Calculated properties

1. ordered Mg₀.₄Zn₀.₆Se (space group #160): DFT (r2SCAN) static dielectric constant ε0 in the Fröhlich polaron model 8.4
2. BaRu₂P₂ (space group #139): phonons alone in PBEsol, at 300 K electron MFP at 300 K 12.3 nm